Computed values

DFT-r2SCAN run on NbGaSi (space group Cmcm) finished: elongation of the equilibrium crystal shape = 1.1, degree of flatness of the equilibrium particle shape = 1, dominant facet family's share of the equilibrium crystal shape (ECS) area = 25 %, average surface energy γ_avg of the Wulff particle = 1.811 J m-2, formation energy of a 5 nm nanoparticle = -0.263 eV per atom, ECS sphericity = 0.96
r2SCAN+rVV10 run on trigonal Ga2Al4O9 (space group P-3c1) finished: density ρ = 4.91 g/cm^3, E_compound − E_competing phases = 10 meV per atom, cohesive energy of the solid = 6.06 eV per atom
DFT-r2SCAN run on YMnSi (space group Pnma) finished: max. atomic moment = 3.65 μB, net magnetization = 0.00 T, spin polarization ratio at the Fermi energy (absolute value) = 0.00 %, energetic preference for ferromagnetism over the lowest-lying alternative ordering = -119 meV per magnetic atom
DFT-r2SCAN run on (101) tetragonal Y4Cu2AuSb8 surface (space group I-42m) finished: Ead (intact H2O, r2SCAN) = -1.01 eV